First-principles data

compound; space group; case; method; remark; result
dehydroxylated pyrophyllite (Al2Si4O11); No. 2; -; r²SCAN+rVV10; -; energy of formation -3.10 eV/atom
TaNi2; I4/mmm; -; LDA (VWN); -; calculated band gap 0.00 eV
Ta3Mn3Ir3Al2Tl; Imm2; -1.5% biaxial strain in the (001) plane; PET-OMat-S (machine-learned potential); without LO-TO splitting; top optical phonon 326 cm-1
Ga2Al2N3P; No. 35; -; MS0; -; energy of formation -0.69 eV/atom
ZrNiSi2; No. 129; -; DFT-HSE06; -; energy of formation -0.69 eV/atom
Mg2AgGaSe4; I-42m; -; DFT-PBEsol; -; elastic Debye temperature 217.7 K
VTi2SiC4; P3m1; -; r²SCAN+rVV10; -; calculated band gap 0.00 eV
TiSe2Br2; No. 12; -; PET-OMAD-S+D3(BJ) (machine-learned potential); -; volume 22.5 Å³/atom
AgNaCu2Se2; P-3m1; -; DFT-r2SCAN; -; volume 18.8 Å³/atom
AlB2-type chromium diboride; -; biaxial ε∥ = +1.5%, (11-20) plane; MACE-MPA-0 (machine-learned potential); -; lowest optical phonon at the zone centre (negative if imaginary) 346.7 cm⁻¹
Mg9InGa2; No. 123; -; SevenNet-0 (machine-learned potential); -; lowest optical phonon at the zone centre (negative if imaginary) 44.53 cm⁻¹
BaAuSn; P63/mmc; +0.75% biaxial strain in the (11-20) plane; HSEsol; -; calculated band gap 0.00 eV
Sc2Rh6B; No. 225; -; vdW-DF3-opt1; -; volume 13.9 Å³/atom
Sc2HfInC; P4/mmm; -; vdW-DF-cx; -; bulk modulus 121 GPa
Zr2Si2TeSe; No. 99; biaxial ε∥ = -2%, (110) plane; DFT-HSE06; -; volume 19.6 Å³/atom
B2NP; No. 156; biaxial ε∥ = +1%, (10-10) plane; N12; -; volume 8.6 Å³/atom